According to HSE06, FrK2NbO4 in I-42m (+1.5% shear strain between [110] and [001]) has a mean nearest-neighbour (NN) spacing of 2.223 angstrom, a d_min(Nb–first shell) of 1.846 angstrom and a largest Nb–ligand distance in the first coordination shell of 1.849 angstrom.
At the r²SCAN level, O8 Pb2 V3 in No. 12 (at the lattice parameters of Pb₂Ti₃O₈) shows a mean nearest-neighbour (NN) spacing of 1.959 angstrom and an average of the 6 shortest interatomic distances from the V site of 1.959 angstrom.
At the r2SCAN+D3(BJ) level, Bi2 S4 Sr1 in No. 166 (at the lattice parameters of CaBi₂S₄) shows a mean nearest-neighbour (NN) spacing of 2.802 angstrom and an average of the 6 shortest interatomic distances from the Sr site of 2.920 angstrom.
At the r²SCAN level, Mo4 Si3 W1 in No. 140 (+2.25% [100]/[001] shear strain) shows a mean nearest-neighbour (NN) spacing of 2.510 angstrom, a d_min(Si–first shell) of 2.468 angstrom and a largest Si–ligand distance in the first coordination shell of 2.852 angstrom.
According to r²SCAN, Ge3Si7 in Cm (on the lattice of Sn3Si7) has a mean nearest-neighbour (NN) spacing of 2.481 angstrom and an average of the 4 shortest interatomic distances from the Ge site of 2.518 angstrom.
At the r²SCAN level, Au1 Pb1 Sc1 Se3 in No. 11 (at the lattice parameters of BaScAuSe₃) shows a mean nearest-neighbour (NN) spacing of 2.723 angstrom and an average of the 6 shortest interatomic distances from the Pb site of 3.143 angstrom.
According to PBEsol, Ge3 S4 Sn1 in No. 166 (at the lattice parameters of SnGe₃Se₄) has a mean nearest-neighbour (NN) spacing of 2.812 angstrom and an average of the 6 shortest interatomic distances from the S site of 2.831 angstrom.
According to r2SCAN+rVV10, Hf2 Se6 Sn1 in No. 12 (at the lattice parameters of Hf₂TiSe₆) has a mean nearest-neighbour (NN) spacing of 2.640 angstrom and an average of the 6 shortest interatomic distances from the Sn site of 2.687 angstrom.
At the r²SCAN level, Al2 In1 N4 Sc1 in No. 123 (at the lattice parameters of ScInGa₂N₄) shows a mean nearest-neighbour (NN) spacing of 2.213 angstrom and an average of the 6 shortest interatomic distances from the Al site of 2.220 angstrom.
According to HSE06, Cs1 La1 S1 Te1 in No. 160 ((0001)-plane biaxial strain: -3.6%, cell clamped out of plane) has a mean nearest-neighbour (NN) spacing of 3.124 angstrom, a d_min(La–first shell) of 2.890 angstrom and a largest La–ligand distance in the first coordination shell of 3.178 angstrom.
At the r²SCAN level, orthorhombic WP₂ (+3.6% [100]/[001] shear strain) shows a mean nearest-neighbour (NN) spacing of 2.255 angstrom, a d_min(P–first shell) of 2.152 angstrom and a largest P–ligand distance in the first coordination shell of 2.152 angstrom.
According to r²SCAN, Co1 Ge2 Pb3 Sc3 in No. 189 (at the lattice parameters of Sc₃CoGa₃Ge₂) has a mean nearest-neighbour (NN) spacing of 2.591 angstrom and an average of the 12 shortest interatomic distances from the Pb site of 2.855 angstrom.
At the r²SCAN level, Ba4 Ca2 Ge1 Sn1 Te8 in No. 12 (+3% [001]/[010] shear strain) shows a mean nearest-neighbour (NN) spacing of 3.234 angstrom, a d_min(Ca–first shell) of 3.177 angstrom and a largest Ca–ligand distance in the first coordination shell of 3.293 angstrom.
According to r²SCAN, Ba2Ag4CuGe3 in P-4m2 (+1.5% biaxial strain in the (001) plane, other dimensions held) has a mean nearest-neighbour (NN) spacing of 2.847 angstrom, a d_min(Ge–first shell) of 2.648 angstrom and a largest Ge–ligand distance in the first coordination shell of 2.715 angstrom.
According to HSE06, Ba2 Se3 Sr2 Te1 in No. 47 ((001)-plane biaxial strain: +2%, cell clamped out of plane) has a mean nearest-neighbour (NN) spacing of 3.292 angstrom, a d_min(Ba–first shell) of 3.248 angstrom and a largest Ba–ligand distance in the first coordination shell of 3.418 angstrom.
At the HSE06 level, O6 Sc2 Sn1 Zn1 in No. 146 (at the lattice parameters of ZnIn₂SnO₆) shows a mean nearest-neighbour (NN) spacing of 2.051 angstrom and an average of the 6 shortest interatomic distances from the Sc site of 2.151 angstrom.
According to r2SCAN+rVV10, Re3 Se2 Te4 in No. 187 (at the lattice parameters of W₃Se₂Te₄) has a mean nearest-neighbour (NN) spacing of 2.637 angstrom and an average of the 6 shortest interatomic distances from the Re site of 2.637 angstrom.
At the r²SCAN level, O6 Pt3 Re1 in No. 65 (at the lattice parameters of MnPt₃O₆) shows a mean nearest-neighbour (NN) spacing of 2.036 angstrom.
According to HSE06, BaMn2F6 in P-31m (on the lattice of PbMn2F6) has a mean nearest-neighbour (NN) spacing of 2.152 angstrom and an average of the 6 shortest interatomic distances from the Ba site of 2.558 angstrom.
According to PBEsol, V2Mn2FeAl in Cmcm (on the lattice of Nb2Mn2FeAl) (remark: doubtful) has a mean nearest-neighbour (NN) spacing of 2.479 angstrom and an average of the 16 shortest interatomic distances from the V site of 2.861 angstrom.
At the r²SCAN level, Cu2 Ga1 Sc2 in No. 127 (uniaxially strained by +2.4% along [110], zero transverse strain) shows a mean nearest-neighbour (NN) spacing of 2.603 angstrom, a d_min(Ga–first shell) of 2.741 angstrom and a largest Ga–ligand distance in the first coordination shell of 2.780 angstrom.
According to r²SCAN, Ir3 Ni2 Pd2 in No. 160 (at the lattice parameters of Pd₂Co₃Ni₂) has a mean nearest-neighbour (NN) spacing of 2.488 angstrom and an average of the 12 shortest interatomic distances from the Ir site of 2.581 angstrom.
At the r²SCAN level, Co1 F6 Ga1 in No. 148 (at the lattice parameters of CrCoF₆) shows a mean nearest-neighbour (NN) spacing of 1.893 angstrom and an average of the 6 shortest interatomic distances from the Ga site of 1.890 angstrom.
At the r²SCAN level, S1 Sn3 Te2 in No. 12 (at the lattice parameters of Ge₃STe₂) shows a mean nearest-neighbour (NN) spacing of 2.927 angstrom and a mean first-shell distance at the Sn site of 2.980 angstrom.